Compound & Symmetry & Case & Method & Remark & Result \\
\hline
monoclinic Ga$_2$O$_3$ & - & Mn$_{\mathrm{Ga}}$ center, octahedrally coordinated Ga site, +1 charge state, spin with 3 unpaired electrons, without carrier scattering, 1e20 cm⁻³ defects & PBEsol (partly with r²SCAN force constants) + T-matrix and Boltzmann transport & the same calculation in r2SCAN missed its lab check on dopants that give free carriers; the defect's scattering is probably a little low; leaves out scattering by the defect's spin or reorientation & average defect scattering rate of 1.5 THz phonons from the force-constant difference alone 0.46 ns⁻¹; average defect scattering rate of 2 THz phonons from the force-constant difference alone 2.1 ns⁻¹; average defect scattering rate of 3 THz phonons from the force-constant difference alone 8.2 ns⁻¹; average defect scattering rate of 4 THz phonons from the force-constant difference alone 26 ns⁻¹; average defect scattering rate of 6 THz phonons from the force-constant difference alone 36 ns⁻¹ \\
interfacial Si dangling bond (O₂Si back-bonds) at the Si(111)/SiO$_2$ interface & - & 1.4 Å into the amorphous SiO2 from interface 1, total charge 0, reaction: Si-H + HF → Si-F + H2 & r²SCAN+rVV10 & one path at one site in one model; the products have a lower arrangement; not checked against measurements & final-state energy relative to the isolated neutral passivated site and gas-phase HF -1.25 eV \\
cubic BAs & - & vanadium replacing boron, μ$_{tot}$(q = 0) = 2 μB, μ$_{tot}$(q = -1) = 3 μB, q = -1 in a metastable atomic configuration & DD-r²SCAN & - & ΔQ in the one-dimensional configuration coordinate diagram (0/-1) 3.08 amu^½ Å; maximum atomic displacement between charge states 0 and -1 0.24 Å \\
orthorhombic HfO$_2$ & Pca2$_1$ & Si$_{\mathrm{Hf}}$–N$_{\mathrm{O}}$ center, charge -1, at a 4-fold site of O, C1 symmetry, local vibrational mode: the 3rd highest of 3 & DFT (r2SCAN) & the structure may be metastable in r2SCAN; may lie within the host's longitudinal optical band & KE(defect N)/KE(mode) 0.21; KE(defect Si)/KE(mode) 0.20; squared amplitude of the normalised mass-weighted eigenvector on one O atom at a distance of 1.67 Å from the defect Si 0.12; squared amplitude of the normalised mass-weighted eigenvector on one O atom at a distance of 1.68 Å from the defect Si 0.10; fraction of the mode's kinetic energy on a nearby O atom 0.08; squared amplitude of the normalised mass-weighted eigenvector on one O atom at a distance of 1.71 Å from the defect Si 0.03 \\
GaF3(01-12) at its sixfold site & - & reaction Ga* + 3 F* + 2 Si(CH3)3(OCH3)(g) → Ga vacancy + GaF(OCH3)2(g) + 2 SiF(CH3)3(g) at a top Ga atom (originally bonded to 6 F), 2.01 nm² cell & rev-vdW-DF2//r²SCAN+rVV10 & r2SCAN+rVV10 missed its lab check on which materials etch & ΔE$_{rxn}$ per atom removed (overall reaction) 3.03 eV \\
Ru/o-ZrO$_2$/Ru stack in short circuit ((111)-oriented Pca2_1 film, (0001)-oriented metal) & - & 6 cation planes thick, hcp Ru strained to fit the film, abrupt single-domain model, polarization counted from cubic fluorite, with 1 O removed for each outermost cation at its top interface & TASK on r²SCAN+rVV10 geometries & not checked against measurements & polarisation-induced change in mean electron barrier Δφ$_n$ (both interfaces, up state minus down state) -0.31 eV \\
CH$_3$NC(CH$_2$)N adsorbed on Al/Cu-terminated η2-CuAl(001) (axes b < c < a) & - & - & rev-vdW-DF2 & this method missed its lab check & formation energy w.r.t. CH$_4$(g) + NH$_3$(g) + H$_2$(g) 2.05 eV \\
β-Si3N4(10-10) with 4.5 NH2 and 4.5 NH per nm² & - & band of the C-H stretch of CH3 bonded to N (the higher in wavenumber of 2 such; one mode per cell) at the reacting site after the step N-H* + Hf(NMe2)4 → N-Hf(NMe2)3* + HNMe2, 1.3 nm² cell & DFT-PBEsol & such values missed their lab check in r2SCAN+rVV10; the product may have lower forms & harmonic frequency ω 2977 cm-1 \\
ZrO$_2$ (polar orthorhombic, No. 29) doped with Y and V on 6.25% and 6.25% of the cation sites respectively & - & 0 GPa, one Zr$_{28}$Y$_2$V$_2$O$_{64}$ quasirandom supercell, spatially uniform +P to −P switching, cross-plane oxygen motion through Pbcm & r²SCAN+rVV10 & not checked against measurements & barrier height for polarization switching 109.1 meV per formula unit; E$_{reversed}$ − E$_{initial}$ (dopants fixed in place) 6.5 meV per formula unit; half of the polarisation reversal 2P_s along the c-axis 79.7 μC/cm² \\
the gas-phase oxidative addition Ir(hfac)(CO)2 + SiH4 → IrH(SiH3)(hfac)(CO)2 & - & hfac: hexafluoroacetylacetonate & PW6B95-D3(BJ)//ωB97X-D3(BJ) & the same calculation in ωB97M-V missed its lab check on activation energies & ΔH‡(298 K) relative to separated reactants on the singlet surface 54.3 kJ mol⁻¹ \\
As vacancy near the pseudomorphic In$_{0.5}$Al$_{0.5}$As/In$_{0.5}$Ga$_{0.5}$As(001) interface & - & d$_{int}$ = 9.5 Å in In$_{0.5}$Ga$_{0.5}$As (interface #2), 1NN shell: 2 Ga, 2 In & hybrid DFT (HSE06) & one site in one model & net magnetic moment (spin only) in charge state 0 1 μB; d$_{min}$(In–In) across the vacancy, q = 0 3.01 Å; largest Hirshfeld atomic magnetic moment, on Ga, in charge state 0 0.34 μB \\
amorphous Ga-Zn oxide (Ga:Zn = 5:1) & - & O atom (bonded to 3 Ga; 3.02 Å from the defect) at an O vacancy holding two H (charge +2; as one H on metal and a hydroxyl; the missing O was bonded to 3 Ga; nearest metals Ga at 1.8 Å, Ga at 1.8 Å, Ga at 2.5 Å, Ga at 3.3 Å and Ga at 3.4 Å) & DFT (r2SCAN) & not checked against measurements; a learned potential made the glass; without the cell's charged background, about 0.2 eV higher per unit of positive charge; with the core hole its sign may differ & initial-state O 1s core-level shift (CLS) from the mean O binding energy in the defect-free film 0.93 eV; initial-state O 1s core-level binding energy shift relative to the same atom in the defect-free structure 0.41 eV \\